compound  space group  case  theory  remark  average DOS within approximately ±0.2 eV of the Fermi level [states/eV per atom]
Sr₅LaN₄  No. 12  (100) biaxial strain, ε = +1%  PBEsol  doubtful: the average over energy may be far from the value at the Fermi level itself, and can even change the other way  0.304